DFT results

formula & system & functional & remark & result \\
\hline
gas-phase protolysis Ru(C2H5)Cp(CO)2 + CH3OH → Ru(CH3O)Cp(CO)2 + C2H6 & - & r²SCAN-D4//ωB97X-D3(BJ) & the same calculation in ωB97M-V missed its lab check on activation energies; part of the path wasn't followed, so the barrier may be higher & H(TS) − ΣH(isolated starting reactants) at 298 K for step 2 of 2 on the singlet path 69.5 kJ mol⁻¹ \\
the gas-phase ligand exchange SiH2I2 + In(CH3)3 → SiHI2CH3 + InH(CH3)2 & - & ωB97M-V//ωB97X-D3(BJ) & not checked against measurements; part of the path wasn't followed, so the barrier may be higher & enthalpy of activation at 298 K measured from the separated reactants along the singlet path 73.6 kJ mol⁻¹ \\
gas-phase reaction Ru(C2H5)Cp(CO)2 + C6H5OH → Ru(OC6H5)Cp(CO)2 + C2H6 & second reactant: a molecular model of a phenolic hydroxyl; surface modeled: an oxidised carbon mask, or a resist & PBE0-D3(BJ)//ωB97X-D3(BJ) & not checked against measurements & H(TS) − ΣH(isolated starting reactants) at 298 K for step 2 of 2 on the singlet path 86.0 kJ mol⁻¹ \\
insertion VOCl$_{3}$(g) + SiCl$_{2}$(g) → VO(SiCl$_{3}$)Cl$_{2}$(g) & - & PBE0-D3(BJ)//ωB97X-D3(BJ) & the same calculation in ωB97M-V missed its lab check on activation energies; part of the path wasn't followed, so the barrier may be higher & enthalpy of activation at 298 K measured from the separated reactants along the singlet path -8.7 kJ mol⁻¹ \\
gas-phase reaction SiHCl(NH$_{2}$)$_{2}$ + NH$_{3}$ → SiH(NH$_{2}$)$_{3}$ + HCl & - & r²SCAN-D4//ωB97X-D3(BJ) & the same calculation in ωB97M-V missed its lab check on activation energies & H(TS) − ΣH(isolated starting reactants) at 298 K for step 2 of 2 on the singlet path -4.7 kJ mol⁻¹ \\
the gas-phase protolysis TiCpCl3 + N2H4 → Ti(NH2NH)CpCl2 + HCl & - & r²SCAN-D4//ωB97X-D3(BJ) & the same calculation in ωB97M-V missed its lab check on activation energies; one step's saddle wasn't found in DFT & H(TS) − ΣH(isolated starting reactants) at 298 K for step 1 of 2 on the singlet path -1.8 kJ mol⁻¹ \\
the gas-phase ligand exchange Ru(acac)2(CO)2 + AlCl3 → Ru(acac)Cl(CO)2 + Al(acac)Cl2 & acac: acetylacetonate & ωB97M-V//ωB97X-D3(BJ) (ωB97X-V for some structures) & not checked against measurements & H(TS) − ΣH(isolated starting reactants) at 298 K for step 1 of 2 on the singlet path -98.9 kJ mol⁻¹ \\
exchange reaction RuOF$_{4}$(g) + Al(CH$_{3}$)$_{2}$Cl(g) → RuOClF$_{3}$(g) + Al(CH$_{3}$)$_{2}$F(g) & - & ωB97M-V//ωB97X-D3(BJ) & not checked against measurements & H(TS) − ΣH(isolated starting reactants) at 298 K for step 1 of 2 on the singlet path -38.4 kJ mol⁻¹ \\
the gas-phase silylation IrCl(CO)3 + SiH2Cl2 → Ir(SiHCl2)(CO)3 + HCl & - & r²SCAN-D4//ωB97X-D3(BJ) & not checked against measurements & H(TS) − ΣH(isolated starting reactants) at 298 K for step 1 of 2 on the singlet path 9.6 kJ mol⁻¹ \\
the gas-phase protolysis Ru(C2H5)Cp(CO)2 + H2O2 → Ru(OOH)Cp(CO)2 + C2H6 & - & r²SCAN-D4//ωB97X-D3(BJ) & the same calculation in ωB97M-V missed its lab check on activation energies & H(TS) − ΣH(isolated starting reactants) at 298 K for step 2 of 2 on the singlet path 55.6 kJ mol⁻¹ \\
exchange reaction IrCl(CO)$_{3}$(g) + SiH(CH$_{3}$)$_{3}$(g) → IrH(CO)$_{3}$(g) + SiCl(CH$_{3}$)$_{3}$(g) & - & PBE0-D3(BJ)//ωB97X-D3(BJ) & not checked against measurements & H(TS) − ΣH(isolated starting reactants) at 298 K for step 1 of 2 on the singlet path 12.7 kJ mol⁻¹ \\
the gas-phase ligand exchange Ti(N(CH3)2)3Cp + AlH3 → TiH(N(CH3)2)3 + AlH2Cp & - & PBE0-D3(BJ)//ωB97X-D3(BJ) & not checked against measurements & H(TS) − ΣH(isolated starting reactants) at 298 K for step 1 of 2 on the singlet path -1.5 kJ mol⁻¹ \\